First-principles data

crystal	space group	system	functional	thermoelectric power (TEP) at 900 K with doping of 1e+18 per cubic centimetre [μV K⁻¹]	thermoelectric power (TEP) at 900 K with doping of 1e+19 per cubic centimetre [μV K⁻¹]	thermoelectric power (TEP) at 900 K with doping of 1e+20 per cubic centimetre [μV K⁻¹]	thermoelectric power (TEP) at 900 K with doping of 1e+21 per cubic centimetre [μV K⁻¹]
NaSnP	P6_3mc	mobile holes (h⁺)	HSE06 + SOC	549	465	268	86